Compound	Space group	Case	Theory	Remark	Result
4H-carborundum	P63mc, No. 186	(F_C + P_C) complex, 4H polytype, charge 0, on the C site with 4 Si at 1.89 Å	r2SCAN	such values missed their lab check	ΔEB(C 1s) w.r.t. perfect bulk (initial-state approx., 1 atom, 2.5 Å from defect center) 0.04 eV; ΔEB(C 1s) w.r.t. perfect bulk (initial-state approx., 1 atom, 2.7 Å from defect center) -0.16 eV; ΔEB(C 1s) w.r.t. perfect bulk (initial-state approx., 1 atom, 2.8 Å from defect center) 0.03 eV; ΔEB(C 1s) w.r.t. perfect bulk (initial-state approx., 1 atom, 3.2 Å from defect center) 0.00 eV; ΔEB(C 1s) w.r.t. perfect bulk (initial-state approx., 1 atom, 3.8 Å from defect center) -0.12 eV; carbon 1s initial-state core-level shift (CLS) in binding energy with respect to the pristine crystal, for the one atom with the lower value among 2 inequivalent types 3.9 Å from the center of the defect -0.33 eV
cubic diamond (carbon)	-	(N_C + v_C) complex, charge +1	r2SCAN	such values missed their lab check	average change in carbon 1s binding energy from its perfect-crystal value for 3 atoms 1.9 Å from the defect center (initial-state approximation) 1.27 eV; average change in carbon 1s binding energy from its perfect-crystal value for 3 atoms 2.1 Å from the defect center (initial-state approximation) 1.18 eV; average change in carbon 1s binding energy from its perfect-crystal value for 6 atoms 2.6 Å from the defect center (initial-state approximation) 0.89 eV; average change in carbon 1s binding energy from its perfect-crystal value for 3 atoms 3.1 Å from the defect center (initial-state approximation) 0.35 eV